First-principles data

* Zr4TcZn3 [Im-3m]: r2SCAN meta-GGA net spin moment 0.00 μB per atom
* GaAl₂P₃ [Cc, No. 9]: ensemble Monte Carlo (on r²SCAN's valleys corrected by HSE06) electron vd at 100 kV/cm, 600 K 0.81 10⁷ cm/s
* YCuTe₂ [P2/m, No. 10]: AMSET without the carriers' screening of phonons (r²SCAN's bands fitted to HSE06's, with spin-orbit coupling) μn at 600 K from AMSET 44 cm2/V·s, peak n-type thermoelectric power factor S²σ at 600 K from AMSET 7.1 μW/(cm K²), Seebeck coefficient calculated with AMSET at 600 K and an electron concentration of 10¹⁹ cm⁻³ -261 uV/K, peak dimensionless figure of merit for electron carriers at 600 K with an assumed phonon thermal conductivity κph 0.28, AMSET electron mobility along the second-best axis at 600 K 36 cm2/V·s, intrinsic electron–polar-phonon scattering rate at 600 K 99.4 per ps
* BaSb₃ [C2/m, No. 12]: optB86b-vdW calculated band gap 0.00 eV